Simulation summary

Formula, Space group, System, Theory, Lattice strain Δd/d_0 of the (0001) planes [%]
zincite (ZnO), -, "(0001) biaxial strain, ε = +2.4%", PBEsol, -2.601
1T-SnS₂, -, "(0001) biaxial strain, ε = +0.5%", PBE+D3(BJ), -0.469
wurtzite ZnS, P6₃mc, "(0001) biaxial strain, ε = +0.75%", PBEsol, -0.485
MgZnSe2, R-3m, +1% biaxial strain in the (0001) plane, PBEsol, -0.652
ordered Sn₀.₂₅Si₀.₇₅, P3m1, "(0001) biaxial strain, ε = -2%", r2SCAN, 0.670
α-Ti, -, "(0001) biaxial strain, ε = +3%", PBEsol, -2.410
wurtzite InN, P63mc, -0.8% biaxial strain in the (0001) plane, PBEsol, 0.635
SnGaSrH, P3m1, "(0001) biaxial strain, ε = +0.8%", PBEsol, -0.561
ordered ZnS₀.₅Te₀.₅, R3m, "(0001) biaxial strain, ε = +0.75%", PBEsol, -0.449
MgMoN2, P63/mmc, -1% biaxial strain in the (0001) plane, PBEsol, 0.358
ZnSiN₂, R3m, "(0001) biaxial strain, ε = -4.5%", PBEsol, 2.433
alpha-B₆O, -, "(0001) biaxial strain, ε = -3%", PBEsol, 0.765
β-SrCN₂, R3̄m, "(0001) biaxial strain, ε = +1.6%", PBEsol, -1.049
ordered In₀.₅Ga₀.₅N, P3m1, "(0001) biaxial strain, ε = -3%", PBEsol, 1.800
Ba₂N, R3̄m, "(0001) biaxial strain, ε = +1%", PBEsol, -0.327
wurtzite MgSe, -, "(0001) biaxial strain, ε = -2%", PBEsol, 1.991
layered RhLiO₂, -, "(0001) biaxial strain, ε = -2%", PBEsol, 1.942
rhombohedral NbKO₃, -, "(0001) biaxial strain, ε = -0.75%", PBEsol, 0.481
ScInN2, R3m, -0.8% biaxial strain in the (0001) plane, PBEsol, 0.634
GaAlP2, P3m1, -1% biaxial strain in the (0001) plane, PBEsol, 0.464
layered LiCoO2, R-3m, -1.5% biaxial strain in the (0001) plane, PBEsol, 1.035
ScGaN2, R-3m, +2% biaxial strain in the (0001) plane, PBEsol, -0.956
NiAs-type CuSn, P6₃/mmc, "(0001) biaxial strain, ε = +1.2%", PBEsol, -0.629
wurtzite AlN, P63mc, +1% biaxial strain in the (0001) plane, PBEsol, -0.613
ordered Mg₀.₅Zn₀.₅O, R3m, "(0001) biaxial strain, ε = +1.5%", PBEsol, -1.123
YScAlN3, P3m1, -2% biaxial strain in the (0001) plane, PBEsol, 0.909
ordered AlP₀.₅Sb₀.₅, P3m1, "(0001) biaxial strain, ε = -1.5%", PBEsol, 0.760
AlBN₂, R3m, "(0001) biaxial strain, ε = +0.8%", PBEsol, -0.239
GeC, R3̄m, "(0001) biaxial strain, ε = +2.4%", PBEsol, -0.394
GaYN₂, P3m1, "(0001) biaxial strain, ε = -1%", PBEsol, 1.146
kotulskite (PdTe), -, "(0001) biaxial strain, ε = -0.75%", PBEsol, 0.783
GaBP2, P3m1, -2% biaxial strain in the (0001) plane, PBEsol, 0.609